Q: What does DFT-LDA give for Re2S3Se (Pm)?
A: The density of electronic states g(E) within roughly 0.2 eV on either side of the Fermi level is 0.264 states/eV per atom.